First-principles data

AlGaCoRu (No. 99), (110) slab, 4.2 Å slab; GGA-PBE; work function φ 4.7 eV